Calculated properties

According to PBEsol+SOC, CrPb₄ (space group Im3̄m) (remark: not the ground state) has an electronic DOS in a window of about ±0.2 eV centered on the Fermi energy of 0.666 states/eV per atom, a maximum local spin moment of 3.219 μB and a highest atom-resolved orbital moment mL in absolute value of 0.015 μB.
At the PBEsol level, LaPd₄Ag₂ (space group I4/mmm) shows an electronic DOS in a window of about ±0.2 eV centered on the Fermi energy of 0.407 states/eV per atom, a G_VRH of 37.24 GPa, an E_VRH of 102.2 GPa, an elastic constant C11 of 174.2 GPa, an elastic constant C12 of 130.4 GPa and an elastic constant C13 of 99.10 GPa.
At the WC level, Ti3ZrC4 (space group P-6m2) (on the lattice of Hf3ZrC4) shows an electronic DOS in a window of about ±0.2 eV centered on the Fermi energy of 0.221 states/eV per atom.
At the r2SCAN level, Sc₂AgGa (space group P4/mmm) shows an electronic DOS in a window of about ±0.2 eV centered on the Fermi energy of 0.765 states/eV per atom, a direction-averaged Drude plasma frequency of 4.356 eV, a Drude ħω_p (ab-plane component) of 4.316 eV, a free-carrier plasma energy in the c direction of 4.434 eV, a ⟨ρλ⟩ (orientational average) of 12.42 10⁻¹⁶ Ω m² and a basal-plane ρλ of 12.41 10⁻¹⁶ Ω m².
According to MS1, InTe-II has an electronic DOS in a window of about ±0.2 eV centered on the Fermi energy of 0.455 states/eV per atom and a mean Fermi velocity ⟨vF⟩ of 10.24 10⁵ m/s.
At the vdW-DF2 level, Hf4ZnO2S (space group P-6m2) shows an electronic DOS in a window of about ±0.2 eV centered on the Fermi energy of 0.653 states/eV per atom.
At the HSE06 level, YZrCu₂ (space group Amm2) (with the lattice vectors of YZrPd₂) shows an electronic DOS in a window of about ±0.2 eV centered on the Fermi energy of 0.703 states/eV per atom and a mean Fermi velocity ⟨vF⟩ of 2.748 10⁵ m/s.
At the PBEsol level, WPd₃Cu₂ (space group P4/mmm) shows an electronic DOS in a window of about ±0.2 eV centered on the Fermi energy of 0.594 states/eV per atom, a G_VRH of 81.17 GPa, an E_VRH of 215.8 GPa, an elastic constant C11 of 338.4 GPa, an elastic constant C12 of 121.7 GPa and an elastic constant C13 of 186.9 GPa.
According to SCAN, HfCoNiSi3 (space group R3m) (-1% biaxial strain in the (0001) plane) has an electronic DOS in a window of about ±0.2 eV centered on the Fermi energy of 0.315 states/eV per atom.
At the LDA level, BaPb2MgO (space group P4/mmm) shows an electronic DOS in a window of about ±0.2 eV centered on the Fermi energy of 0.383 states/eV per atom.
At the HISS level, Sn₂TiSe₄Te₂ (space group C2/m) (under 3 GPa pressure) shows an electronic DOS in a window of about ±0.2 eV centered on the Fermi energy of 0.254 states/eV per atom.
According to HSE06, ε-Fe2N-type V₂C has an electronic DOS in a window of about ±0.2 eV centered on the Fermi energy of 0.317 states/eV per atom, a G_VRH of 133.9 GPa, an E_VRH of 347.2 GPa, an elastic constant C11 of 449.8 GPa, an elastic constant C12 of 208.0 GPa and an elastic constant C13 of 184.3 GPa.
At the HSE06 level, Mo₂Si₃C₅ (space group R3m) shows an electronic DOS in a window of about ±0.2 eV centered on the Fermi energy of 0.283 states/eV per atom.
According to LDA, BaCo₂Si₂ (space group I4/mmm) has an electronic DOS in a window of about ±0.2 eV centered on the Fermi energy of 0.418 states/eV per atom.
According to SOGGA, Ge₇C (space group Amm2) (+1.6% (001) biaxial strain) has an electronic DOS in a window of about ±0.2 eV centered on the Fermi energy of 0.148 states/eV per atom, a strain energy Es of 3.689 meV/atom and a mean in-plane normal stress in the tension-positive convention of 1.923 GPa.
At the HSEsol level, Ca₂CuO₃ (space group Immm) shows an electronic DOS in a window of about ±0.2 eV centered on the Fermi energy of 0.084 states/eV per atom.